Calculated properties

a-SiO₂ slab with 4.1 surface OH per nm², reaction O-H* + Ru(acac)2(CO)2 → O-Ru(acac)(CO)2* + Hacac (Ru(acac)2(CO)2 = bis(acetylacetonato)dicarbonylruthenium) at a full inhibitor layer of (dimethylamino)trimethylsilane (bound by SiMe3(NMe2) + H* → SiC3H9* + C2H7N; 2.8 per nm²), 1.45 nm² periodic slab, gas held at 10 Pa by transition-state theory on ωB97M-V//r²SCAN+rVV10 (remark: not checked against measurements; from a constrained structure, not a true saddle; one patch of a glass that a learned potential made; the final products' energy is unknown; the slab has a lower form; with estimated vibrations) -> log10 of the net rate per site in s⁻¹, ignoring competing reactions (150 °C) -37.5, log10 of the net rate per site in s⁻¹, ignoring competing reactions (250 °C) -31.1, log10 of the net rate per site in s⁻¹, ignoring competing reactions (350 °C) -26.8
bare Ru(0001), reaction CoCp(CO)2 → Co(C5H5)(CO)* + CO* (CoCp(CO)2 = dicarbonyl(cyclopentadienyl)cobalt) at a full inhibitor layer of acetylacetone (enol) (bound by Hacac → C5H7O2* + ½ H2; 2.5 per nm²), less one molecule per cell,, 1.57 nm² cell, gas at 10 Pa by transition-state theory on r²SCAN+rVV10 (remark: not checked against measurements; from a constrained structure, not a true saddle; with estimated vibrations) -> log10 of the net rate per site in s⁻¹, ignoring competing reactions (150 °C) 4.3, log10 of the net rate per site in s⁻¹, ignoring competing reactions (250 °C) 4.2, log10 of the net rate per site in s⁻¹, ignoring competing reactions (350 °C) 4.2
amorphous Si3N4 with 4.3 NH2 and 4.3 NH per nm², reaction [C4H11N]* + MoO2Cl2 → [C4H11N]·MoO2Cl2 at a full inhibitor layer of butylamine (bound by BuNH2 → C4H11N*; 1.7 per nm²), 1.16 nm² cell, gas at 10 Pa by transition-state theory on optB88-vdW//r²SCAN+rVV10 (remark: not checked against measurements; an unconfirmed saddle; its edge-sharing tetrahedra may be unusually reactive; one patch of a glass that a learned potential made; the slab has a lower form; with estimated vibrations) -> log10 of the net rate per site in s⁻¹, ignoring competing reactions (250 °C) 3.3, log10 of the net rate per site in s⁻¹, ignoring competing reactions (400 °C) 4.2, log10 of the net rate per site in s⁻¹, ignoring competing reactions (550 °C) 4.1
clean Cu(111) surface, reaction CoCp2 → CoC5H5* + C5H5* (CoCp2 = bis(cyclopentadienyl)cobalt), 0.88 nm² periodic slab, gas held at 10 Pa by transition-state theory on rev-vdW-DF2//r²SCAN+rVV10 (remark: this method missed its lab check on sticking probabilities; a higher saddle may lie on the way; with estimated vibrations) -> log10 of the net rate per site in s⁻¹, ignoring competing reactions (150 °C) -8.6, log10 of the net rate per site in s⁻¹, ignoring competing reactions (250 °C) -7.2, log10 of the net rate per site in s⁻¹, ignoring competing reactions (350 °C) -6.5, log10 of the net rate per site in s⁻¹, ignoring competing reactions (450 °C) -7.4
TiN(111), with a full layer of O in the places of the next N, and H on one O in three, carrying the product of O-H* + RuCp2 → O-Ru(C5H5)* + CpH, reaction Ru(C5H5)* + H2 → RuH* + CpH, 0.93 nm² periodic slab, gas held at 10 Pa by transition-state theory on optB88-vdW//r²SCAN+rVV10 (remark: not checked against measurements; a higher saddle may lie on the way; an unconfirmed saddle; its electronic state is in doubt; the saddle covers only an earlier part of the step; with estimated vibrations) -> log10 of the net rate per site in s⁻¹, ignoring competing reactions (150 °C) -28.1, log10 of the net rate per site in s⁻¹, ignoring competing reactions (250 °C) -21.4, log10 of the net rate per site in s⁻¹, ignoring competing reactions (350 °C) -16.9, log10 of the net rate per site in s⁻¹, ignoring competing reactions (450 °C) -13.7
a-HfO₂ slab with 6.7 surface OH per nm², reaction [C4H9O3P]H* + Ru(EtCp)2 → [C4H9O3P]Ru(EtCp)* + EtCpH (Ru(EtCp)2 = bis(ethylcyclopentadienyl)ruthenium) at a full inhibitor layer of butylphosphonic acid (bound by BuPO3H2 + OH* → PC4H10O3* + H2O; 3.3 per nm²), less one molecule per cell,, 1.19 nm² periodic slab, gas held at 10 Pa by transition-state theory on rev-vdW-DF2//r²SCAN+rVV10 (remark: not checked against measurements; from a constrained structure, not a true saddle; one patch of a glass that a learned potential made; with estimated vibrations) -> log10 of the net rate per site in s⁻¹, ignoring competing reactions (150 °C) -22.5, log10 of the net rate per site in s⁻¹, ignoring competing reactions (250 °C) -18.4, log10 of the net rate per site in s⁻¹, ignoring competing reactions (350 °C) -15.8
clean W(110) surface, reaction Hf(NMe2)4 → C8H23HfN4* + H* (by C-H scission; Hf(NMe2)4 = tetrakis(dimethylamido)hafnium) at a full inhibitor layer of 3-hexyne (bound by hexyne → C6H9* + ½ H2; 3.4 per nm²), less one molecule per cell,, 1.48 nm² periodic slab, gas held at 10 Pa by transition-state theory on rev-vdW-DF2//r²SCAN+rVV10 (remark: not checked against measurements; assumes that the H is carried off; with estimated vibrations) -> log10 of the net rate per site in s⁻¹, ignoring competing reactions (150 °C) -6.3, log10 of the net rate per site in s⁻¹, ignoring competing reactions (250 °C) -6.4, log10 of the net rate per site in s⁻¹, ignoring competing reactions (350 °C) -6.4
a-Al₂O₃ slab with 7.2 surface OH per nm², reaction O-H* + MoF6 → O-MoF5* + HF at a full inhibitor layer of butylphosphonic acid (bound by BuPO3H2 + OH* → PC4H10O3* + H2O; 5.4 per nm²), 1.11 nm² periodic slab, gas held at 10 Pa by transition-state theory on r²SCAN+rVV10 (remark: not checked against measurements; from a constrained structure, not a true saddle; one patch of a glass that a learned potential made; the final products' energy is unknown; the reference layer relaxed to a lower form; the slab has a lower form; with estimated vibrations) -> log10 of the net rate per site in s⁻¹, ignoring competing reactions (250 °C) -44.7, log10 of the net rate per site in s⁻¹, ignoring competing reactions (400 °C) -35.0, log10 of the net rate per site in s⁻¹, ignoring competing reactions (550 °C) -28.8